Simulation summary

r2SCAN+rVV10 gives the reaction OH* + CF3COOH → O2CCF3* + H2O on amorphous SiO2 with 4.1 OH per nm² (1.45 nm² cell) (remark: one patch of a glass that a learned potential made; the slab has a lower form) a Si-O distance of the bond formed in the reaction, in the product geometry of 1.67 Å.

r2SCAN+rVV10 predicts that the reaction O-H* + SiMe3(NMe2) → O-SiMe3* + HNMe2 (SiMe3(NMe2) = (dimethylamino)trimethylsilane) on aminated monoclinic HfO2(001), with 3.8 bridging NH2 and 3.8 bridging OH per nm² (1.06 nm² cell) (remark: the slab has a lower form) has a Si-O distance of the bond formed in the reaction, in the product geometry of 1.63 Å.

r2SCAN+rVV10 predicts that the reaction O-H* + SiH(NMe2)3 → O-SiH(NMe2)2* + HNMe2 (first ligand exchange) on hydroxylated monoclinic ZrO2(-111) surface with a bridging OH density of 4.5 nm⁻² (1.33 nm² surface cell) has a Si–O distance for the bond formed in the reaction, in the product of 1.65 Å.

r2SCAN+rVV10 gives the etch step (*Si)(*SiH)SiF2 + H2O2(g) → (*Si)SiF2(OH) + *SiH(OH) (H2O2 breaking the Si-Si chain bond; once the site has reacted with 1 HF) on H-covered Si(110) with one adatom bound to each topmost Si (1.25 nm² surface cell) a length of the new Si-O bond in the product (shorter of two) of 1.65 Å and a length of the new Si-O bond in the product (longer of two) of 1.71 Å.

r2SCAN+rVV10 predicts that the reaction SiMe3(NMe2) → SiMe3* + NMe2* (dissociative adsorption) on bare β-Ga2O3(010) (1.37 nm² cell) has a Si–O distance for the bond formed in the reaction, in the product of 1.69 Å and a N–Ga distance for the bond formed in the reaction, in the product of 2.01 Å.

r2SCAN+rVV10 predicts that the etch step (*N)2(*NH)Si(SH) + H2O(g) → (*N)2(*NH)Si(OH) + H2S(g) (H2O replacing SH) on β-Si3N4(0001) with a mixed termination of 6.0 NH2 nm⁻² and 6.0 NH nm⁻² (1.50 nm² surface cell) has a final-state length of the newly formed Si–O bond of 1.64 Å.

r2SCAN+rVV10 gives the reaction O-H* + SiMe3(NMe2) → O-SiMe3* + HNMe2 (first ligand exchange) on hydroxylated α-Al2O3(0001), with 5.1 terminal OH and 5.1 bridging OH per nm² (1.37 nm² surface cell) a Si–O distance for the bond formed in the reaction, in the product of 1.63 Å.

r2SCAN+rVV10 gives the reaction SiMe3(NMe2) → SiMe3* + NMe2* (SiMe3(NMe2) = (dimethylamino)trimethylsilane) on wurtzite CoO(0001) with 5.7 bridging OH per nm² (a model of cobalt's native oxide) (1.40 nm² cell) a Si-O distance of the bond formed in the reaction, in the product geometry of 1.67 Å and a N-Co distance of the bond formed in the reaction, in the product geometry of 1.99 Å.

r2SCAN+rVV10 gives the reaction O-H* + SiMe3(NMe2) → O-SiMe3* + HNMe2 (first ligand exchange) on 4H-SiC(0001), with one OH on each top Si atom (0.98 nm² surface cell) (remark: on the hexagonally stacked one of this polytype's two terraces) a Si–O distance for the bond formed in the reaction, in the product of 1.66 Å.